DFT results

Q: What does DFT-r2SCAN give for Hf4SiC2S in P-6m2, No. 187?
A: The colour CIELAB (L*) is 77, the colour CIELAB (a*) is 2, the colour CIELAB (b*) is 7 and the colour CIELAB (C*) is 7.

Task: estimate the r²SCAN+rVV10 result for C30H38N4O6S2 in P-1.
Answer: nearest neighbours (H–N) 1.01 Å, nearest neighbours (C–H) 1.08 Å, nearest neighbours (C–N) 1.38 Å, nearest neighbours (C–C) 1.39 Å and nearest neighbours (O–S) 1.46 Å

Q: What does DFT-r2SCAN give for double perovskite LiPr2IrO6?
A: The net moment without 4f moments is 0.00 μB per formula unit.

Q: What does DFT-r2SCAN give for Li5AmO5 in C2/m?
A: The magnetic moment is 0.0 μB/atom.